HSE06 predicts that NaAg₃TiS₄ (space group P4̄3m) has a calculated min. direct gap of 2.90 eV and a bandgap calculated with spin–orbit coupling (SOC) of 2.43 eV.
HSE06 predicts that C₄H₈ErNO₈ (space group P2₁) (remark: 4f levels left out) has a calculated min. direct gap of 6.25 eV.
HSE06 gives Na5I4Br (space group I4/mmm) a calculated min. direct gap of 4.77 eV, a bandgap calculated with spin–orbit coupling (SOC) of 4.41 eV and a calculated minimum direct band gap with spin-orbit coupling of 4.41 eV.
HSE06 gives Cs₂OSeCl₄ (space group Cmcm) a calculated min. direct gap of 4.17 eV and a bandgap calculated with spin–orbit coupling (SOC) of 3.97 eV.
HSE06 gives Ce(BH4)3 (space group Fm-3c) a calculated min. direct gap of 4.26 eV.
HSE06 gives Cs₂MoC₂O₄S₅ (space group Pna2₁) a calculated min. direct gap of 2.45 eV and a bandgap calculated with spin–orbit coupling (SOC) of 2.44 eV.
HSE06 predicts that La₂Bi₄O₉ (space group C2) has a calculated min. direct gap of 2.67 eV, a bandgap calculated with spin–orbit coupling (SOC) of 2.49 eV and a calculated minimum direct band gap with spin-orbit coupling of 2.60 eV.
r2SCAN+rVV10 gives Cs2LiTlCl6 (space group Fm-3m) a calculated min. direct gap of 2.06 eV and a bandgap calculated with spin–orbit coupling (SOC) of 2.05 eV.
HSE06 predicts that C₂₂H₃₈F₆MnN₈O₄P (space group P1̄) has a calculated min. direct gap of 3.13 eV.
HSE06 predicts that AuAt (space group C2/m) has a calculated min. direct gap of 1.47 eV, a bandgap calculated with spin–orbit coupling (SOC) of 0.92 eV and a calculated minimum direct band gap with spin-orbit coupling of 1.36 eV.
HSE06 predicts that uranyl selenite (space group P2₁/m) has a calculated min. direct gap of 4.19 eV, a bandgap calculated with spin–orbit coupling (SOC) of 3.86 eV and a calculated minimum direct band gap with spin-orbit coupling of 3.87 eV.
HSE06 gives Rb₃VTe₂Se₂ (space group Fmm2) a calculated min. direct gap of 1.70 eV, a bandgap calculated with spin–orbit coupling (SOC) of 1.60 eV and a calculated minimum direct band gap with spin-orbit coupling of 1.60 eV.